We ran r²SCAN on the (11-1) surface of Er2Pt9Ga3 (C2/c) and found that its specific surface energy is 1.62 J/m2. When the (100) surface plane of TiZn7Mg24S32 (Pm-3m, #221) is calculated with GGA-PBEsol, the specific surface energy is 0.45 J/m2.